Simulation summary

Within PBEsol, Au₃AgCu₂(101) surface [No. 123] (slab thickness = 10.9 Å) is found to have a work function of 4.80 eV.
Within r²SCAN, CoPt₂(110) surface [No. 139] (slab thickness = 7.6 Å) is found to have a work function of 5.20 eV.